Simulation summary

Crystal  Space group  Theory  Remark  Result
Na2SiSeO6  R3  r²SCAN  doubtful  hole conductivity effective mass (directional harmonic mean) 7.744 m_0
InAl2P2N  I-4m2  mTASK  -  hole conductivity effective mass (directional harmonic mean) 0.325 m_0
potassium rubidium sulfide KRbS  P42/mmc  GGA-PBEsol  -  hole conductivity effective mass (directional harmonic mean) 2.387 m_0; G_Hill 8.43 GPa; E_VRH 22.03 GPa; C11 30.21 GPa; C12 15.23 GPa
Sn2ZrSiO6  R3  vdW-DF-cx  -  hole conductivity effective mass (directional harmonic mean) 0.479 m_0
rubidium cesium platinum fluoride RbCsPtF6  P312  GGA-PBEsol  doubtful  hole conductivity effective mass (directional harmonic mean) 7.804 m_0
Na2TlPS4  I-42m  r2SCAN+SOC  doubtful  hole conductivity effective mass (directional harmonic mean) 0.766 m_0
calcium lanthanum silver telluride CaLaAgTe3  P21/m  r²SCAN  -  hole conductivity effective mass (directional harmonic mean) 0.451 m_0
InGaAl2Sb3As  Cm  r2SCAN+rVV10  -  hole conductivity effective mass (directional harmonic mean) 0.146 m_0
K4OBrI  I4mm  DFT-LDA  doubtful  hole conductivity effective mass (directional harmonic mean) 1.340 m_0
intermetallic ZrRuAl2  F-43m  DFT-LDA  -  hole conductivity effective mass (directional harmonic mean) 0.448 m_0; G_Hill 43.64 GPa; E_VRH 120.4 GPa; C11 182.4 GPa; C12 159.6 GPa
magnesium cadmium zinc sulfide Mg2Cd2ZnS5  Cm  HSE  -  hole conductivity effective mass (directional harmonic mean) 0.571 m_0; G_Hill 21.98 GPa; E_VRH 58.94 GPa; highest Gamma-point phonon wavenumber of the calculated cell 358.4 cm⁻¹; Poisson's ratio (Hill) 0.341; longitudinal wave speed cL in a polycrystal 5.044 km s⁻¹
In7P4As3  R3m  EV93  -  hole conductivity effective mass (directional harmonic mean) 0.139 m_0
yttrium vanadium sulfide YVS4  P-1  r2SCAN+D3(BJ)-ATM+SOC  doubtful  hole conductivity effective mass (directional harmonic mean) 1.600 m_0
LiH2I  P21/m  r2SCAN+D4  doubtful  hole conductivity effective mass (directional harmonic mean) 0.766 m_0
GdSiO  C2/m  r²SCAN  -  hole conductivity effective mass (directional harmonic mean) 0.855 m_0; G_Hill 67.16 GPa; E_VRH 167.2 GPa; maximum local spin moment 6.905 μB; Poisson's ratio (Hill) 0.244; longitudinal wave speed cL in a polycrystal 5.633 km s⁻¹
CsLiSnBr5Cl  P1  r2SCAN+D3(BJ)  doubtful  hole conductivity effective mass (directional harmonic mean) 1.894 m_0
TeSe3O8  C2  GGA-PBEsol  doubtful  hole conductivity effective mass (directional harmonic mean) 2.591 m_0
MgCN2  R-3m  GLLB-SC  doubtful: the differences between the cells may be largely numerical noise or rounding  hole conductivity effective mass (directional harmonic mean) 1.526 m_0
H2Pb2SOI2  Cm  rVV10  doubtful  hole conductivity effective mass (directional harmonic mean) 1.134 m_0
magnesium cadmium zinc oxide MgCdZn2O4  R3m  N12  -  hole conductivity effective mass (directional harmonic mean) 0.755 m_0
mercury molybdenum nitride Hg3MoN4  Pmn21  r2SCAN+rVV10  -  hole conductivity effective mass (directional harmonic mean) 1.208 m_0
Ca2InIO6  R3  GGA-PBEsol  doubtful  hole conductivity effective mass (directional harmonic mean) 1.974 m_0
Sr4Se3Te  I4/mmm  GLLB-SC  -  hole conductivity effective mass (directional harmonic mean) 0.511 m_0
AuSbS2  P-1  PBEsol+D3(BJ)  -  hole conductivity effective mass (directional harmonic mean) 0.519 m_0
Mg2Cd3ZnSe6  C222  MGGAC  -  hole conductivity effective mass (directional harmonic mean) 0.479 m_0
CdIn2SiAs3P  Cm  r2SCAN+rVV10  -  hole conductivity effective mass (directional harmonic mean) 0.172 m_0; enthalpy of mixing ΔH_mix from the I-42m end members CdIn2SiAs4 and CdIn2SiP4 2.499 meV per atom
cesium sodium cadmium sulfide CsNaCdS2  I-4m2  LDA+U  -  hole conductivity effective mass (directional harmonic mean) 0.595 m_0; G_Hill 15.59 GPa; E_VRH 39.65 GPa; C11 61.87 GPa; C12 17.70 GPa
MgHgZnCdTe4  Cm  BEEF-vdW  -  hole conductivity effective mass (directional harmonic mean) 0.154 m_0
cesium calcium magnesium sulfide Cs2CaMg2S4  C2/m  r²SCAN  doubtful  hole conductivity effective mass (directional harmonic mean) 2.175 m_0
Cs4Ca4SbPAs2  I4mm  r²SCAN  doubtful  hole conductivity effective mass (directional harmonic mean) 1.495 m_0
strontium calcium zinc arsenide SrCaZnAs2  Cmc21  rev-vdW-DF2  -  hole conductivity effective mass (directional harmonic mean) 0.212 m_0
Zn4SiGeO8  F-43m  r2SCAN+D3(BJ)-ATM  -  hole conductivity effective mass (directional harmonic mean) 1.199 m_0; highest Gamma-point phonon wavenumber of the calculated cell 803.2 cm⁻¹; enthalpy of mixing ΔH_mix from the Fd-3m end members Zn2GeO4 and Zn2SiO4 3.595 meV per atom